PBE+D4 run on Cd2SSe(11-20) surface (No. 160), t_film = 4.2 Å (remark: doubtful: it includes the strain energy of another functional's geometry) finished: specific surface energy = 0.42 J m⁻²
PBE run on wilkmanite (Ni3Se4) (C2/m), (001) surface, 5.3 Å film finished: work function = 5.12 eV
PET-OMat-S (machine-learned potential) run on VMoN2 (No. 194) finished: mean atomic volume = 9.3 Å³ per atom
r2SCAN run on Ta3Hf2C5 (No. 139), O_{C} defect (next to 6 Ta), x_O = 10% finished: a-axis length = 3.202 angstrom, lattice constant c = 22.67 angstrom, avg. dopant–NN distance (6 neighbors) = 2.298 angstrom, per-atom volume change ΔV/V0 = 0.047 %
HSE06@PBE run on Ge5Si (Imm2), (010) surface, 6.0 Å film, hydrogen-capped finished: valence band maximum below the vacuum level = 5.05 eV
SevenNet-l3i5 (machine-learned potential) run on Ba2AlTaO6 (No. 123), neutral O_{i} defect, 30-atom cell, chemical potentials of the pure elements finished: E_form = 0.96 eV
PBE run on InAl4P3As2(010) surface (No. 8), t_film = 8.0 Å finished: conduction band minimum below the vacuum level = 4.15 eV
optB88-vdW run on ThIrCd (No. 189) finished: theoretical VBM–CBM gap = 0.00 eV
MACE-MPA-0 (machine-learned potential) run on α-quartz SiO2 (P3221), (0001) surface, 9.2 Å film finished: specific surface energy = 2.20 J m⁻² [experiment: SiO2 (quartz, P3121): mean surface energy 0.78 J/m² (powder)]
LDA run on Al2O3(11-20) surface (No. 160), t_film = 7.6 Å (remark: doubtful: it includes the strain energy of another functional's geometry) finished: specific surface energy = 2.20 J m⁻² [experiment: Al2O3 (phase not stated): mean surface energy 0.905 J/m² (face)]
PBE run on β-Si3N4 (P63/m), Bi substituting for Si, 1 in 12 finished: a-axis length = 7.837 angstrom, lattice constant c = 2.993 angstrom, avg. dopant–NN distance (4 neighbors) = 2.128 angstrom, per-atom volume change ΔV/V0 = 6.190 %
optB88-vdW run on α-SnO (P4/nmm), sheet, 2 layers finished: cleavage energy Ecl = 0.48 J m⁻²